Formula; Symmetry; Case; Method; Remark; Energy measured from that of the P3̄m1 ordering with an unlike-pair fraction of 33% [meV atom⁻¹]
TaHfVC₃; P3m1; -; GGA-PBEsol; doubtful: it includes the strain energy of another functional's geometry; -1.433
In₂LaN₃; P3̄m1; P3m1 ordering, 33% unlike pairs; GGA-PBEsol; -; 3.043
Sn₃STe₂; P3̄m1; P3̄m1 ordering, 17% unlike pairs; PET-OMAD-S (machine-learned potential); -; 0.846
AlInScN₃; P3̄m1; P3̄m1 ordering, 17% unlike pairs; WC; doubtful: it includes the strain energy of another functional's geometry; -8.382
AlSc₂N₃; P3̄m1; P3̄m1 ordering, 17% unlike pairs; PBE0; doubtful: it includes the strain energy of another functional's geometry; 7.032
SnIn₆Au₂; P3̄m1; P3m1 ordering, 33% unlike pairs; GGA-PBE; doubtful: it includes the strain energy of another functional's geometry; 4.120
K2NaCl3; P-3m1; P3m1 order with 17% unlike pairs; GGA-PBE; -; -0.103